DFT results

| Compound | Symmetry | System | Method | Theoretical smallest direct gap [eV] |
|---|---|---|---|---|
| In2Ga2PSb3 | Cm | at 1.5 GPa | B1WC | 0.749 |